Simulation summary

According to PET-OMAD-S (machine-learned potential), Sc2RuIn (P4/mmm) (remark: without LO-TO splitting) has a highest optical phonon frequency at Γ of 293 cm^-1. According to DFT-LDA, tin sesquiselenide (R-3m) has an atomic volume of 24.5 Å³/atom. According to DFT (PBEsol), ordered Cd0.5Zn0.5Se (Pmc21) has a frequency of the lowest Γ-point optical mode (negative values denote imaginary frequencies) of 35.72 cm^-1, an average lattice thermal conductivity at room temperature of 5.824 W/m·K and a Tr(κ_L)/3 at room temperature with zero isotopic mass variance of 5.936 W/m·K. At the r2SCAN meta-GGA level, TaNi6Sn (P4/mmm) (remark: without LO-TO splitting) shows a highest optical phonon frequency at Γ of 261 cm^-1. According to DFT (PBEsol), Ir4NiSi2 (R-3m) ((0001) in-plane biaxial strain of +3%) has an atomic volume of 14.0 Å³/atom. According to DFT (PBEsol), ScAgS2 (P-421m) has a hole effective mass (harmonic mean over directions) of 0.515 m₀, a Hill-averaged shear modulus G_H of 37.55 GPa, a Young's modulus (Voigt–Reuss–Hill average) of 97.50 GPa, a C11 of 125.6 GPa and a C12 of 55.04 GPa. According to vdW-DF2, SrLaPSe (R3m) ((0001) in-plane biaxial strain of -0.8%) has a computed E_g (direct) of 1.395 eV. According to BLYP, PdAuCuSn2 (P3m1) has an atomic volume of 21.8 Å³/atom. At the HSE06+D3(BJ) level, PtBr2ClI (C2/m) (remark: doubtful) shows an E_mix (ref. PtCl3I and PtBr3I, both C2/m) of 16.69 meV atom⁻¹. According to PET-OMAD-S (machine-learned potential), Hf2TaCN2 (I4/mmm) has a formation energy of -1.52 eV atom⁻¹. According to DFT (PBEsol), V3Zn6Al2Ga (C2/m) (pressure: 4 GPa) has a frequency of the lowest Γ-point optical mode (negative values denote imaginary frequencies) of 126.3 cm^-1. At the HSE06 hybrid DFT level, La2PdCu3 (Pmm2) shows a computed band gap of 0.00 eV.